{"compound": "tetragonal IrO2", "space_group": "P4_2/mnm", "system": "magnesium impurity atoms dissolved, chemical potentials bounded by the elemental phases or spontaneous vacancy formation, competing compounds not considered", "method": "RPBE on r2SCAN geometries", "remark": "not checked against measurements; this route is in doubt", "equilibrium activation energy of diffusion as an interstitial, from its most stable site (Ir-rich) [eV]": 3.90, "equilibrium activation energy of diffusion as an interstitial, from its most stable site (O-rich) [eV]": 5.72}
{"compound": "RhSi", "space_group": "Pnma", "system": "dissolved Ag, rich limits set by the pure elements or spontaneous vacancies, ignoring other compounds", "method": "PBEsol on r2SCAN geometries", "remark": "not checked against measurements", "equilibrium activation energy of diffusion as an interstitial, from its most stable site (Rh-rich) [eV]": 3.11, "equilibrium activation energy of diffusion as an interstitial, from its most stable site (Si-rich) [eV]": 4.39}
{"compound": "hexagonal NbSi2", "space_group": "P6_222", "system": "platinum impurity atoms dissolved, chemical potentials bounded by the elemental phases or spontaneous vacancy formation, competing compounds not considered", "method": "PBEsol on r2SCAN geometries", "remark": "not checked against measurements", "equilibrium activation energy of diffusion as an interstitial, from its most stable site (Nb-rich) [eV]": 3.95, "equilibrium activation energy of diffusion as an interstitial, from its most stable site (Si-rich) [eV]": 4.24}
{"compound": "orthorhombic ZrSi2", "space_group": "Cmcm", "system": "germanium impurity atoms dissolved, chemical potentials bounded by the elemental phases or spontaneous vacancy formation, competing compounds not considered", "method": "PBEsol on r2SCAN geometries", "remark": "not checked against measurements", "equilibrium activation energy of diffusion as an interstitial, from its most stable site (Zr-rich) [eV]": 5.45, "equilibrium activation energy of diffusion as an interstitial, from its most stable site (Si-rich) [eV]": 4.31}